Simulation summary

cupric oxide (space group P4_2/m) by r2SCAN+U => calculated least direct gap 1.41 eV
antimony selenide (space group P2_1/m) by HSE06 => calculated least direct gap 0.84 eV; vs experimental value: Sb2Se3 (Pnma): smallest direct gap = 1.22 eV
Ni4O3(O2) (space group R-3m) by r2SCAN+U => calculated least direct gap 2.70 eV
TlPdSe2 (space group R-3m) by HSE06 => calculated least direct gap 1.14 eV, density 6.55 g/cm³, energy above competing phases 75 meV/atom